DFT results

## trigonal ordered PtTe0.5S1.5 (space group P-3m1)
DFT (LDA) results
remark: doubtful: it includes the strain energy of another functional's geometry
ΔH_mix relative to PtS2 (P-3m1) and PtTe2 (P-3m1): 35.39 meV/atom